With DFT (r2SCAN), we obtain for the Fe_{Co} defect (site 2 of 2) in Ti2IrCo2PtAl2 in P-4m2 (25% Fe) a density of states within about 0.4 eV of the Fermi level of 0.321 states/eV per atom, a spin polarisation near the Fermi level of 82.97 %, a net spin moment of the cell of 5 μB and a largest spin moment on one atom of 1.472 μB.
With PET-OMAD-S+D3(BJ) (machine-learned potential), we obtain for MgZn3Te4 in P3m1 a volume of 28.2 Å³/atom.
With optPBE-vdW, we obtain for the (110) surface of SrAg2Te2 in C2/c (9.7 Å film) (remark: doubtful: it includes the strain energy of another functional's geometry) a surface energy of 0.38 J/m2.
With DFT (r2SCAN), we obtain for the Lu_{Au} defect in L10 AuCu (1 in 16) a substitution energy of -1.11 eV.
With HISS, we obtain for Ta6Mo(10-10) in R-3 (10.5 Å film) a density of states within about 0.2 eV of the Fermi level of 0.784 states/eV per atom.
Calculations on GeSc2Te4 in I-4m2 with vdW-DF3-opt1 yield a formation energy of -0.83 eV/atom.
With r²SCAN+D3(BJ)-ATM, we obtain for CaCuAl(100) in Pnma (14.0 Å film) a density of states within about 0.2 eV of the Fermi level of 0.399 states/eV per atom.
With HISS, we obtain for a 2D sheet of Nb2Se3 in P3m1 (3 layers) a density of states within about 0.2 eV of the Fermi level of 0.333 states/eV per atom.
With MS-B86bl, we obtain for AgRh3Ni3Pt2 in Cm (remark: doubtful: it includes the strain energy of another functional's geometry) a formation energy of 0.09 eV/atom.
Calculations on a neutral Co vacancy in Sr2CoAuN in P4/mmm (30-atom cell, from the pure elements) with PET-OMat-S (machine-learned potential) yield a formation energy of 1.65 eV.
With DFT (PBEsol), we obtain for the Si_{Sb} defect (next to 3 Al and 1 Ga) in Ga3Al5As6Sb2 in Cm (1 in 6) a substitution energy of 0.54 eV.
With DFT (PBEsol), we obtain for Sc3GaAlN5 in Imm2 a bulk modulus of 217 GPa.
Calculations on the V_{Sn}^{×} defect in SnZnGe2O6 in R3 (40-atom cell, from the pure elements) with r²SCAN+D3(BJ)-ATM (remark: doubtful: it includes the strain energy of another functional's geometry) yield a formation energy of -3.06 eV.
Calculations on the Au_{Ag} defect (14-fold site) in LaAg8Cu4 in C2/m (1 in 16) with DFT (r2SCAN) yield a lattice constant a of 10.55 Å, a lattice constant b of 9.209 Å, a lattice constant c of 5.195 Å, a mean distance from the doped site to its 14 nearest neighbours of 2.988 Å and a change in volume per atom of 0.035 %.
Calculations on the V_{Pd}^{×} defect in Ti3CoPd2 in P4/mmm (24-atom cell) with AM05 (remark: doubtful) yield a net spin moment of the cell of 0.364 μB.
With hybrid DFT (HSE06), we obtain for SrPt4B in P6/mmm a density of states within about 0.4 eV of the Fermi level of 0.374 states/eV per atom.
With vdW-DF, we obtain for Ir3Zn(100) in I4/mmm (5.7 Å film) (remark: doubtful: it includes the strain energy of another functional's geometry) a surface energy of 2.45 J/m2.
Calculations on Pd4Au3Al(100) in I4/mmm (10.2 Å film) with PET-OMat-S (machine-learned potential) yield a surface energy of 1.17 J/m2.
With DFT (r2SCAN), we obtain for the Fe_{Si} defect in ZnSiO3 (zinc metasilicate) in Ibam (1 in 8) a net spin moment of the cell of 4 μB and a largest spin moment on one atom of 3.161 μB.
Calculations on the Si_{Ga} defect in Sc10Ga3As3 in P-62m (1 in 6) with hybrid DFT (HSE06) yield a substitution energy of -0.58 eV.
With hybrid DFT (HSE06), we obtain for Br substituting for Cl in Fr2AgInCl6 in Fm-3m (1 in 24) a theoretical widest gap near the Fermi level of 2.422 eV and a theoretical gap between filled and empty levels of 2.422 eV.
With DFT (PBEsol), we obtain for the V_{N}^{×} defect (6-fold site) in Zr3TiNb3N8 in R-3m (30-atom cell) (remark: doubtful: the cells may differ in a second way, such as a distortion that only some of them made, so their differences needn't come from the stated change) a density of states within about 0.4 eV of the Fermi level of 0.352 states/eV per atom.
With hybrid DFT (HSE06), we obtain for the Ge_{Te} defect in B8 magnesium telluride (2.78% Ge) a net spin moment of the cell of 2 μB and a largest spin moment on one atom of 0.512 μB.
With DFT (r2SCAN), we obtain for Fe2Ir3Zn in P4/mmm a density of states within about 0.2 eV of the Fermi level of 1.131 states/eV per atom, a spin polarisation near the Fermi level of 6.36 % and a largest spin moment on one atom of 2.812 μB.
With rev-vdW-DF2, we obtain for the V_{Zn}^{×} defect in CaLa2Zn in P4/mmm (32-atom cell, from the pure elements) (remark: doubtful: it includes the strain energy of another functional's geometry) a formation energy of 1.64 eV.
Calculations on P substituting for O (site 1 of 3) in K2SrTa2O7 in I4/mmm (1 in 14) with DFT (LDA) yield a theoretical gap between filled and empty levels of 0.000 eV.
Calculations on the (100) surface of V8Ni in I4/mmm (17.4 Å film) with DFT (LDA) (remark: doubtful: it includes the strain energy of another functional's geometry) yield a surface energy of 3.60 J/m2.
With hybrid DFT (HSE06), we obtain for a (100)-oriented film of La2ScGe2 (about 8 Å thick (on the ordered crystal's own axes)) a theoretical band gap of 0.00 eV.
With DFT (PBEsol), we obtain for the (110) surface of PaCl4 (protactinium tetrachloride) in I41/amd (11.7 Å film) a net magnetic moment of 0.20 μB/atom.
With HISS, we obtain for Ga2GeBi(110) in I-42d (8.5 Å film) a density of states within about 0.2 eV of the Fermi level of 0.086 states/eV per atom.
Calculations on InAl5N5As in P3m1 with TM yield a density of states within about 0.4 eV of the Fermi level of 0.116 states/eV per atom.
Calculations on LaPd4Al2 in I4/mmm with hybrid DFT (HSE06) yield a theoretical band gap of 0.00 eV.